Calculated properties

clean Pt(111), reaction MoO2(acac)2 → MoO(acac)2* + O* (MoO2(acac)2 = bis(acetylacetonato)dioxomolybdenum), 1.67 nm² cell | r²SCAN+rVV10 (remark: an unconfirmed saddle; its electronic state is in doubt) | Bader charge on the reacting Pt atom in the transition state -0.03 e | Bader charge on the reacting Mo atom in the transition state 2.38 e | Bader charge on the reacting O atom in the transition state -0.81 e